Simulation summary

We ran GLLB-SC on AlGaSe3 in Cmc2_1 (uniaxial [001] strain of +2%) (remark: doubtful) and found that its hole conductivity effective mass (directional harmonic mean) is 0.815 m_e.
When C6H2B2Cl2O4 in P-1 (at 4 GPa) is calculated with r²SCAN+D3(BJ)-ATM (remark: doubtful), the hole conductivity effective mass (directional harmonic mean) is 1.279 m_e.
We ran rVV10 on C3H6O in P2_1/c (P = 1.5 GPa) (remark: doubtful) and found that its hole conductivity effective mass (directional harmonic mean) is 5.279 m_e.
We ran rev-vdW-DF2 on GaInO3 in Cmc2_1 and found that its hole conductivity effective mass (directional harmonic mean) is 1.526 m_e.
When C12H8O2S in C2/c is calculated with r²SCAN+D3(BJ), the hole conductivity effective mass (directional harmonic mean) is 2.894 m_e.
We ran HLE17 on calcium fluoride in Pnma (remark: doubtful) and found that its hole conductivity effective mass (directional harmonic mean) is 2.966 m_e.
We ran GGA-PBEsol on ZnCdMg2Te4 in Cm (uniaxial [001] strain of -0.5%) and found that its hole conductivity effective mass (directional harmonic mean) is 0.327 m_e.
When C6H14F2N2O10Sn2 in P-1 is calculated with sX-LDA (remark: doubtful), the hole conductivity effective mass (directional harmonic mean) is 2.739 m_e.
When Mg3TeSe2 in Immm (-2% equibiaxial strain in (010)) is calculated with WC, the hole conductivity effective mass (directional harmonic mean) is 0.425 m_e, the strain energy per atom is 8.243 meV/atom and the average in-plane normal stress (+ tensile, − compressive) is -3.086 GPa.
When ScSiO in R-3m is calculated with r²SCAN, the hole conductivity effective mass (directional harmonic mean) is 0.864 m_e and the median photon energy of the optical transitions is 3.809 eV.
We ran r²SCAN+D3(BJ) on HBr phase III in Cmc21 (+1.2% biaxial strain in the (001) plane) and found that its hole conductivity effective mass (directional harmonic mean) is 1.273 m_e, its strain energy per atom is 0.091 meV/atom and its average in-plane normal stress (+ tensile, − compressive) is 0.119 GPa.
When PtS2Cl6 in P-1 (P = 4 GPa) is calculated with HSE06+D3(BJ) (remark: doubtful), the hole conductivity effective mass (directional harmonic mean) is 2.058 m_e.
When VNbZnO6 in Cm is calculated with r²SCAN, the hole conductivity effective mass (directional harmonic mean) is 1.552 m_e.
When Si3C4 in C2/m is calculated with r²SCAN, the hole conductivity effective mass (directional harmonic mean) is 0.433 m_e.
We ran rVV10 on MnC18N5H16O4 in P-1 (uniaxial [001] strain of +1.5%) (remark: doubtful: the cell isn't fully relaxed) and found that its hole conductivity effective mass (directional harmonic mean) is 1.355 m_e, its largest on-site spin moment is 3.199 μ_B, its strain energy per atom is 0.274 meV/atom and its uniaxial stress σ (positive in tension) is 0.581 GPa.
We ran revTPSS on K2NiF4-type calcium orthogermanate (-1.5% equibiaxial strain in (001)) and found that its hole conductivity effective mass (directional harmonic mean) is 1.243 m_e, its strain energy per atom is 5.698 meV/atom and its average in-plane normal stress (+ tensile, − compressive) is -4.180 GPa.
We ran AK13 on Zn2HgBe2Se5 in R3m and found that its hole conductivity effective mass (directional harmonic mean) is 0.696 m_e.
We ran mBJ on Na4ZnMgSi2Se8 in Amm2 (P = 2 GPa) (remark: doubtful) and found that its hole conductivity effective mass (directional harmonic mean) is 1.199 m_e.
We ran LDA on Ga2SeS in Cm and found that its hole conductivity effective mass (directional harmonic mean) is 0.327 m_e.
When WZ gallium arsenide (-1.5% equibiaxial strain in (11-20)) is calculated with LDA, the hole conductivity effective mass (directional harmonic mean) is 0.098 m_e, the strain energy per atom is 5.018 meV/atom and the average in-plane normal stress (+ tensile, − compressive) is -2.419 GPa. Measurements on unstrained GaAs (F-43m) find a hole mass of 0.45 m_e (valence band mass).
We ran SCAN+rVV10 on Pb3Cl4Br2 in P-3m1 (remark: doubtful) and found that its hole conductivity effective mass (directional harmonic mean) is 2.189 m_e.
When SnCl2F in I4/mmm is calculated with GLLB-SC (remark: doubtful), the hole conductivity effective mass (directional harmonic mean) is 0.579 m_e.
When GaAlNa2S4 in C2 is calculated with GGA-PBEsol (remark: doubtful), the hole conductivity effective mass (directional harmonic mean) is 0.829 m_e.
When AlLaF6 in Fm-3m is calculated with AM05 (remark: doubtful), the hole conductivity effective mass (directional harmonic mean) is 5.573 m_e.
When MoY2Pb3O9 in P-3m1 is calculated with r²SCAN-L, the hole conductivity effective mass (directional harmonic mean) is 1.923 m_e.
We ran GGA-PBEsol on lithium cyanamide in I4/mmm (-1% equibiaxial strain in (001)) and found that its hole conductivity effective mass (directional harmonic mean) is 1.092 m_e, its strain energy per atom is 0.601 meV/atom and its average in-plane normal stress (+ tensile, − compressive) is -0.703 GPa.
When C22H14N2 in P2_1/c is calculated with r²SCAN+rVV10 (remark: doubtful), the hole conductivity effective mass (directional harmonic mean) is 2.600 m_e.
When Pb2CdS2Se in Imm2 is calculated with GLLB-SC, the hole conductivity effective mass (directional harmonic mean) is 0.289 m_e.
We ran GLLB-SC on PtHf2Se6 in R-3 and found that its hole conductivity effective mass (directional harmonic mean) is 0.359 m_e.
We ran LDA on C4H21NO6 in P2_1/m (P = 0.5 GPa) (remark: doubtful: the cell isn't fully relaxed) and found that its hole conductivity effective mass (directional harmonic mean) is 4.488 m_e.
When alpha-B in R-3m (+0.8% biaxial strain in the (11-20) plane) is calculated with GLLB-SC, the hole conductivity effective mass (directional harmonic mean) is 0.284 m_e. When unstrained B (β-rhombohedral, R-3m) is measured, the hole mass is 1.8 m_e.
When RhSrRbF6 in F-43m is calculated with GGA-PBEsol (remark: doubtful), the hole conductivity effective mass (directional harmonic mean) is 5.141 m_e.